formula  symmetry  case  method  computed bandgap energy [eV]
Ti2VSn  -  (110) film, about 12 Å thick (on the ordered crystal's own axes)  HSE06 hybrid DFT  0.00
Al$_{2}$CoNi$_{2}$Pt  P4mm  (110) surface plane, slab thickness = 4.0 Å  PBEsol+DMFT  0.00